We ran strained cells' levels (r²SCAN, without spin-orbit coupling) on Ba2SiSb2As2 (Fdd2, No. 43) (temperature: 300, bands: hse06, carriers: electrons, doping: 19) and found that its electron deformation potential is 1.8 eV. When the (11-20) surface of Ta2CuZn3 (P63/mmc) is calculated with r²SCAN, the WF is 4.6 eV. When the (10-12) surface of Cu4AlSi (P3m1) is calculated with r²SCAN (remark: perhaps lowered by a distortion), the specific surface energy is 1.1 J/m^2. We ran r²SCAN, from the optical spectrum on LiHf3N4 (I4/mmm, No. 139) and found that its Drude plasma frequency is 4.98 eV. When the (0 1 2) surface plane of NaAlTi7O16 (Pmm2, No. 25) is calculated with r²SCAN (remark: perhaps lowered by a distortion), the specific surface energy is 0.5 J/m^2. When HfTiO4 (P212121) is calculated with r²SCAN, the V/N is 12 A^3/atom. When Rb2CuOsO6 (I4/mmm, No. 139) is calculated with r²SCAN+U, the K0 is 70 GPa. We ran HSE06 on Pb4Sn2Ta2O13 (Imm2) and found that its calculated direct band gap is 3.02 eV. When Mg5ZnSn6Sb12 (I-4) is calculated with r²SCAN, the density is 4.77 g/cm³, the decomposition energy (negative if stable) is 9 meV atom⁻¹ and the cohesive energy Ec is 2.70 eV/atom. When Rb2MgCl4 (Pnma) is calculated with DD-r²SCANH with spin-orbit coupling, the Eg^dir − Eg (DD-r2SCANH) is 0.03 eV. We ran r²SCAN on CoBO3 (Pbca, No. 61) and found that its phonon MFP at 50% of cumulative κL at room temperature from the Boltzmann transport equation with r2SCAN is 177.5 nm and its four-phonon (4ph) share of scattering among the phonons responsible for heat transport at room temperature from the Peierls–Boltzmann equation in r2SCAN is 1.0 %. We ran r²SCAN on PdSi64 (P-43m, No. 215) and found that its G is 63 GPa and its E is 156 GPa.